First-principles data

| crystal | space group | system | theory | result |
|---|---|---|---|---|
| Ta₅VSi₂ | No. 115 | - | PET-OMat-S (machine-learned potential) | bulk modulus 189 GPa |
| Rb2YScS4 | - | (11-20) film, about 8 Å thick | MS0 | electron affinity (EA) 1.86 eV |